DFT results

monoclinic Ca3Pd6Sn2Pb in C2/m by DFT (r2SCAN) -> E_f -0.68 eV/atom
rhombohedral RbIF6 in R-3 by r2SCAN+D3(BJ)-ATM -> softest optical mode frequency at q = 0 (negative if unstable) -87.02 cm⁻¹, mean electronic dielectric constant ε∞ 2.386, directionally averaged long-wavelength refractive index 1.545, birefringence Δn (ne − no) 0.028
rhombohedral Mg6SeTe5 in R3 by MACE-MPA-0+D3(BJ) (machine-learned potential) -> stiffness matrix element C44 10.60 GPa, VRH Poisson's ratio 0.363, longitudinal sound velocity vl (polycrystalline) 3.933 km s⁻¹, transverse sound velocity vt of the polycrystalline aggregate 1.822 km s⁻¹, θD from elastic constants 193.0 K
tetragonal SrCdBiF in P4/nmm, ε_[110] = -1%, uniaxial by r2SCAN+D3(BJ)-ATM -> E_strained − E_unstrained 0.348 meV/atom, uniaxial stress σ (positive in tension) -0.462 GPa
hexagonal Mo2RhC in P6_3/mmc by DFT-PBEsol -> E_f -0.09 eV/atom
tetragonal FeInAl2 in I4/mmm by WC -> DOS within ~0.2 eV of EF 0.709 states/eV per atom, avg. Fermi velocity vF 2.878 10⁵ m/s, largest local magnetic moment (spin contribution) 0.000 Bohr magnetons
tetragonal CsMgSb in P4/nmm by DFT-PBEsol -> E_f -0.62 eV/atom
orthorhombic ordered YSc0.5In0.5N2 in Cmmm, -1.2% equibiaxial strain in (001) by DFT (r2SCAN) -> E_strained − E_unstrained 4.816 meV/atom, average in-plane normal stress (+ tensile, − compressive) -4.874 GPa
tetragonal Ba4GeP in P4/mmm by DFT-PBEsol -> atomic volume 38.2 Å³ per atom
zinc-blende InSb in F-43m by DFT (r2SCAN) -> unit-cell edge length a 6.556 Å, ρ 5.575 g cm⁻³, average distance from each atom to its closest neighbor 2.839 Å, average bond length from Sb to its 4 closest atoms 2.839 Å; vs expt.: a = 6.48 Å (300 K), density = 5.78 g/cm³ (300 K)
triclinic RbPbSbBr5Cl in P1 by DFT-PBEsol (remark: doubtful) -> hole effective mass (harmonic mean over directions) 3.283 m_e
orthorhombic Ba2Ir2AgRhB4 in C222 by PET-OMat-S (machine-learned potential) -> VRH shear modulus G 47.39 GPa, Young's modulus (Voigt–Reuss–Hill average) 120.5 GPa, VRH Poisson's ratio 0.272, longitudinal sound velocity vl (polycrystalline) 4.258 km s⁻¹, transverse sound velocity vt of the polycrystalline aggregate 2.384 km s⁻¹, θD from elastic constants 300.4 K
tetragonal Ba2AgSbO6 in I4/m by HISS -> atomic volume 14.2 Å³ per atom
trigonal LiCdSBr in P3m1 by PET-OMat-S (machine-learned potential) -> softest optical mode frequency at q = 0 (negative if unstable) 44.46 cm⁻¹, mean κ_lat (T = 300 K) 4.840 W/mK, in-plane (⊥ c) lattice thermal conductivity at 300 K 5.367 W/mK, κL,c(300 K) 3.788 W/mK, average lattice thermal conductivity of the isotopically pure crystal at 300 K 4.917 W/mK
monoclinic Sr2Sb2O2S3 in C2/m by DFT-PBEsol -> hole effective mass (harmonic mean over directions) 0.528 m_e, VRH shear modulus G 26.40 GPa, Young's modulus (Voigt–Reuss–Hill average) 67.19 GPa, VRH Poisson's ratio 0.272, longitudinal sound velocity vl (polycrystalline) 4.219 km s⁻¹
tetragonal AuPt2Zn in P4/mmm by hybrid DFT (HSE06) -> stiffness matrix element C13 169.3 GPa, stiffness matrix element C33 240.6 GPa, stiffness matrix element C44 76.82 GPa, VRH Poisson's ratio 0.367, longitudinal sound velocity vl (polycrystalline) 3.904 km s⁻¹, transverse sound velocity vt of the polycrystalline aggregate 1.788 km s⁻¹
YScInN3 in P3m1 by DFT (r2SCAN) -> effective mass of electrons 0.49 m_e
orthorhombic Ca2MgRh2 in Immm by DFT (r2SCAN) (remark: without LO-TO splitting) -> highest optical phonon frequency at Γ 301 cm⁻¹
orthorhombic TaPtAl in Imma by HSEsol -> DOS within ~0.2 eV of EF 0.420 states/eV per atom
Hg8S6TeSe in Pm by hybrid DFT (HSE06) -> atomic volume 27.4 Å³ per atom
hexagonal ZrNi2Ag3 in P6/mmm by r2SCAN+rVV10 -> E_f 0.23 eV/atom
hexagonal AuCuIn2O4 in P-6m2, at p = 4 GPa by HISS -> calculated energy band gap 2.07 eV
tetragonal LaZn4 in I4/mmm, in the LaAu4 lattice by r2SCAN+D4+SOC -> calculated energy band gap 0.00 eV
RbKHgP in P63mc by PET-OMat-S (machine-learned potential) -> softest optical mode frequency at q = 0 (negative if unstable) 30.69 cm⁻¹
β-cristobalite SiO2 in I-42d, +0.8% biaxial strain in the (001) plane by BKS (force field) (remark: doubtful) -> E_strained − E_unstrained 0.913 meV/atom, average in-plane normal stress (+ tensile, − compressive) 1.098 GPa
LaAgCdAs2 in P3m1 by DFT-PBEsol -> atomic volume 23.3 Å³ per atom
monoclinic BaSbAs in P2_1/m by DFT (r2SCAN) (remark: doubtful) -> DOS within ~0.2 eV of EF 0.291 states/eV per atom
rhombohedral KScTe2 in R-3m by WC+SOC -> effective mass of electrons 0.64 m_e
cubic ScRhCuMg in F-43m by hybrid DFT (HSE06) -> softest optical mode frequency at q = 0 (negative if unstable) 111.9 cm⁻¹
tetragonal AgCuZnSiTe4 in I-4 by rev-vdW-DF2 (remark: doubtful: it includes the strain energy of another functional's geometry) -> E_f -0.11 eV/atom
tetragonal CaZrPt2Al in I-4m2 by mBEEF -> E_f -1.06 eV/atom
chalcopyrite CdGeP2 by DFT-PBEsol -> E_f -0.10 eV/atom; vs expt.: formation enthalpy = -97.2 kJ/mol